Simulation summary

We ran ωB97M-V//r²SCAN+rVV10 on the reaction [C2H3O2]* + Mo(cht)(CO)3 → [C2H3O2]Mo(cht)(CO)2* + CO (Mo(cht)(CO)3 = tricarbonyl(cycloheptatriene)molybdenum) at a full inhibitor layer of acetic acid (bound by AcOH + OH* → C2H3O2* + H2O; 5.4 per nm²), less one molecule per cell, on OH-terminated amorphous Al2O3 (7.2 OH nm⁻²) (1.11 nm² supercell) (remark: not checked against measurements; one patch of a glass that a learned potential made; the reference layer relaxed to a lower form; the slab has a lower form) and found that its reaction energy from the separated reactants to the adsorbed products is -0.02 eV and its reaction energy including product desorption, relative to the separated reactants is 0.34 eV.
When CH3CH(a) → CH3(a) + CH(a) at the Al-terminated Al3Ti(110) surface is calculated with rev-vdW-DF2 (remark: not checked against measurements), the surface reaction energy ΔE, each adsorbate in its own cell is 0.15 eV.
When the reaction N-H* + SiH3Cl → N-SiH3* + HCl on amorphous Si2N2O with 1.7 NH2, 3.4 OH and 3.4 NH per nm² (1.18 nm² cell) is calculated with ωB97M-V//r²SCAN+rVV10 (remark: not checked against measurements; its edge-sharing tetrahedra may be unusually reactive; one patch of a glass that a learned potential made; the adsorbed by-product has given its proton to another atom; the slab has a lower form), the reaction energy from the separated reactants to the adsorbed products is -0.44 eV and the E_des of the gaseous product is 0.77 eV.
When the reaction Si-CH3 + NH3 → Si-NH2 + CH4 of one molecule with one Si-CH3 bond in organosilicate glass (SiCOH) with one methyl group to each Si (modelled as Si22C22O33H66) (lowest found in a search over such bonds) is calculated with PBE0-D3(BJ) on r²SCAN+rVV10 geometries (remark: the same calculation in r2SCAN+rVV10 missed its lab check on reaction energies; the glass is a bond-switching model), the E(reacted glass) + E(gas-phase by-product) − E(pristine glass) − E(gas-phase reactant) is -0.75 eV.